Calculated properties

Within r2SCAN+rVV10, FrTlI2Br2 (C2/c, No. 15) is found to have a magnetic moment per atom of 0.00 μB/atom. Within r2SCAN+U, Cr4B6O15 (R3, No. 146) is found to have a volumetric mass density of 3.23 g/cm^3 and a signed distance to the hull of all other phases (positive above) of 42 meV per atom. Within DFT-r2SCAN, U3Pt7 (I4/mmm, No. 139) is found to have a volumetric mass density of 18.18 g/cm^3, a signed distance to the hull of all other phases (positive above) of 8 meV per atom, a cohesive energy per atom of 6.54 eV/atom and a DOS at the Fermi level of 0.75 per eV per atom. antimony arsenide (Fm-3m, No. 225) was studied in DFT-PBE, where its magnetic moment per atom equals 0.00 μB/atom. Within r2SCAN+U fit to orders, Monte Carlo, zinc-blende manganous oxide (transition: Néel) is found to have a T_N (fit to magnetic configurations) of 130 K. In the lab, MnO (Fm-3m) shows a Néel temperature of 122 K (susceptibility maximum). KScO2 (Fd-3m, No. 227) was studied in DFT-HSE06, where its calculated energy gap equals 4.48 eV. W3As2O12 (P31m, No. 157) was studied in DFT-PBE, where its enthalpy of formation equals -1.86 eV/atom. NiNbCl6 (P312, No. 149) was studied in r2SCAN+U, where its enthalpy of formation equals -1.31 eV/atom.